Calculated properties

When Co2NbGe2 [I4/mmm] is calculated with HSE06, the formation energy is 0.00 eV atom⁻¹.
We ran SevenNet-0 (machine-learned potential) on Tl2CdPbS4 [P4/nbm] and found that its formation energy is -0.30 eV atom⁻¹.
When CaCo₃V₄O₁₂ [No. 204] is calculated with BEEF-vdW (remark: doubtful: it includes the strain energy of another functional's geometry), the formation energy is -1.97 eV atom⁻¹.
When Li₂Ge₂S₃ [No. 12] is calculated with HSE06, the formation energy is -0.68 eV atom⁻¹.
We ran MS2 on SnGeTe3 [P-31m] (remark: doubtful: it includes the strain energy of another functional's geometry) and found that its formation energy is -0.13 eV atom⁻¹.
When ordered KAu₂As₀.₅P₀.₅ [No. 5] (C2 ordering) is calculated with vdW-DF-cx (remark: doubtful: it includes the strain energy of another functional's geometry), the formation energy is -0.09 eV atom⁻¹.
We ran r2SCAN on Au₂In₂Bi [No. 156] and found that its formation energy is -0.04 eV atom⁻¹.
We ran SCAN+rVV10 on YMn₂B₂ [No. 139] (remark: doubtful) and found that its formation energy is -0.39 eV atom⁻¹.